DFT results

a perovskite cell of 8 BaTiO3 units with co-substitution of 2 Ba by La and 2 Ti by Ga (single quasi-random supercell, zero stress) was studied in HSE06 on r²SCAN+rVV10 geometries (remark: not checked against measurements), where its energy relative to 0.75 perovskite BaTiO3 + 0.25 perovskite LaGaO3 equals 30.3 meV per formula unit.